CsH in Pm-3m (+2% biaxial strain in the (111) plane) was studied in WC, where its me* equals 0.39 m₀. Within r²SCAN+D3(BJ), Ga2 S1 Te2 in C2/m is found to have a me* of 0.30 m₀. Within r²SCAN+rVV10, At2 Ca1 in P3̄m1 (+2% biaxial strain in the (0001) plane) is found to have a me* of 0.21 m₀. Within r²SCAN+D3(BJ), C12H8N2O4 in P-1 (at 2 GPa) (remark: doubtful) is found to have a me* of 0.92 m₀. Within TASK, Cu2 Mg1 S1 Si1 Te3 in Pc is found to have a me* of 0.49 m₀. Al1 B4 N5 in I4̄ was studied in r2SCAN meta-GGA, where its me* equals 0.40 m₀. Within DFT-LDA, In2SeS in P2/m (remark: doubtful) is found to have a me* of 0.27 m₀. Within r2SCAN meta-GGA, Cd4 Hg1 S3 Se2 in Imm2 (on the lattice of HgZn4S3Se2) is found to have a me* of 0.12 m₀. MgSnN2 in Cm was studied in TPSS, where its me* equals 0.10 m₀. Within HSE06 hybrid DFT, As1 Cs1 K2 O4 in I4̄2m (-1% uniaxial strain along [110]) is found to have a me* of 0.43 m₀. LiBiO2 in P63/mmc was studied in r2SCAN meta-GGA, where its me* equals 0.42 m₀. Pb4Mg2Se5Te in P-3m1 (+2.4% biaxial strain in the (11-20) plane, other dimensions held) was studied in DFT (PBEsol), where its me* equals 0.22 m₀. Br12 K4 Pb3 Sn1 in I4/m was studied in r2SCAN meta-GGA, where its me* equals 0.23 m₀. Within r2SCAN meta-GGA, Hg1 Pb1 S3 Se1 Zn2 in Cm is found to have a me* of 0.30 m₀. Al2 N4 Sn1 Zn1 in Pm was studied in r2SCAN meta-GGA, where its me* equals 0.20 m₀. HfZrTiS6 in Cm was studied in r²SCAN+D3(BJ) (remark: doubtful), where its me* equals 0.77 m₀.